{"formula": "InGaSc3N5", "sg": "Imm2", "xc": "DFT-HSE06", "Ga–neighbour distance averaged over the 6 closest atoms [Å]": 2.192}